{"compound": "Sr2LaF7", "space_group": "No. 44", "system": "element: F, temperature: 800, vacancies: 0", "method": "PET-MAD corrected by r²SCAN, by classical dynamics", "remark": "from a line fitted to a curved Arrhenius plot", "Arrhenius activation energy of fluorine diffusivity in the pristine bulk crystal from MD simulations using a DFT-corrected machine-learning potential [eV]": 0.47}
{"compound": "Ba3AlSnF5", "space_group": "No. 166", "system": "element: F, temperature: 800, vacancies: 0", "method": "PET-MAD corrected by r²SCAN, by classical dynamics", "remark": "the mean slope of a curved Arrhenius plot", "Arrhenius activation energy of fluorine diffusivity in the pristine bulk crystal from MD simulations using a DFT-corrected machine-learning potential [eV]": 0.87}
{"compound": "Tl2Sr3Pb2F12", "space_group": "No. 12", "system": "element: F, temperature: 800, vacancies: 0", "method": "PET-MAD corrected by r²SCAN, by classical dynamics", "remark": "the mean slope of a curved Arrhenius plot", "Arrhenius activation energy of fluorine diffusivity in the pristine bulk crystal from MD simulations using a DFT-corrected machine-learning potential [eV]": 0.72}